DFT results

compound	functional	remark	result
scission of surface-bound Rh(CH<sub>3</sub>)(PF<sub>3</sub>)<sub>2</sub> into surface-bound Rh(PF<sub>3</sub>)<sub>2</sub> and CH<sub>3</sub> on Rh(111)	r²SCAN+rVV10//rev-vdW-DF2	the same calculation in rev-vdW-DF2 missed its lab check; DFT didn't follow the whole path; the slab's lower magnetic state isn't used	activation barrier relative to the adsorbed reactant 0.23 eV
dissociation of adsorbed CH<sub>3</sub>CH(CH<sub>3</sub>)NC(CH<sub>3</sub>)NC(CH<sub>3</sub>)CH<sub>3</sub> into adsorbed CH<sub>3</sub>CH(CH<sub>3</sub>)NC(CH<sub>3</sub>)NC(CH<sub>2</sub>)CH<sub>3</sub> and H on the Co/Si-terminated CoSi(100) surface	RPBE//rev-vdW-DF2	-	activation barrier relative to the adsorbed reactant 0.28 eV; E<sub>TS</sub> relative to the gas-phase reactant -0.33 eV